First-principles data

a Si dangling bond (backed by three N) with P in place of the Si near the interface of Si3N4 on the polar faces of GaN (1.0 Å into the amorphous Si3N4 from interface 2, the N face, (000-1), of GaN against Si3N4) was studied in TASK (remark: one site in one model; a metastable level in HSE06; the glass itself may hold the carrier; a nearby site is lower; a lower state of another sort isn't counted; the same calculation in HSE06 missed its lab check), where its (+2/+1) charge transition level above the VBM of GaN equals 0.76 eV. Within HISS, a near-interface H_i at the GaN(0001)/Al2O3 interface (5.1 Å into the GaN from interface 2, the N face, (000-1), of GaN against Al2O3, bonded to 1 N at charge +1, bonded to 3 Ga at charge -1) (remark: one site in one model; a metastable level in HSE06; the same calculation in HSE06 missed its lab check) is found to have a (0/-1) charge transition level above the VBM of GaN of 2.34 eV. an N vacancy near the pseudomorphic Al0.5Ga0.5N/GaN(0001) interface (1.0 Å into the Al0.5Ga0.5N from interface 1, the Ga face, (0001), of GaN against Al0.5Ga0.5N, at a site bonded to 1 Al + 3 Ga) was studied in TASK (remark: one site in one model; one charge is only metastable; the same calculation in HSE06 missed its lab check), where its (+3/+1) charge transition level above the VBM of GaN equals -0.05 eV and its (+2/+1) charge transition level above the VBM of GaN equals -0.13 eV. Within HSE06, an O vacancy near the interface of SiO2 on polar GaN surfaces (0.7 Å into the amorphous SiO2 from interface 1, the Ga face, (0001), of GaN against SiO2) (remark: one site in one model; one charge is only metastable; includes a wider rearrangement of the stack; this method missed its lab check) is found to have a (-1/-2) charge transition level above the VBM of GaN of 3.87 eV. an N vacancy near the pseudomorphic Al0.25Ga0.75N/GaN(0001) interface (3.5 Å into the Al0.25Ga0.75N from interface 1, the Ga face, (0001), of GaN against Al0.25Ga0.75N, at a site bonded to 1 Al + 3 Ga) was studied in TASK (remark: one site in one model; one charge is only metastable; the same calculation in HSE06 missed its lab check), where its (+2/+1) charge transition level above the VBM of GaN equals -0.01 eV.